RPBE//r2SCAN+rVV10 run on amorphous SiO2 (1.4 free OH per nm²), reaction Si* + 2 Zn(CH3)2(g) → [2 Zn in Si's place]* + Si(CH3)4(g) at a top Si atom (originally bonded to 4 O), periodic surface cell, 1.45 nm² in area (remark: not checked against measurements; another Si also takes a fifth neighbour, which the equation doesn't show; one patch of a glass that a learned potential made; the site is in a strained three-membered ring; the surface is metastable, as it has a lower form) finished: reaction energy of the conversion = 0.95 eV